Computed values

Crystal, System, Functional, Remark, Binding energy per atom against isolated adatoms (positive if bound) [eV], Energy to detach one atom as an isolated adatom [eV], Energy per atom relative to the bulk metal [eV], Binding energy per atom against free atoms (positive if bound) [eV]
α-Al2O3(0001)-supported Ta_3 cluster (bare support), "minimum-energy configuration found, non-reacted with the surface", GGA-PBEsol, the same calculation in r2SCAN+rVV10 missed its lab check, 1.89, 3.45, 2.98, 5.95